DFT results

- Ra2Mg2SbPH2 (Pm): r2SCAN+rVV10 (remark: doubtful: it includes the strain energy of another functional's geometry) energy relative to the composition-weighted average of RaMgPH and RaMgSbH in their P3m1 forms 9.108 meV atom⁻¹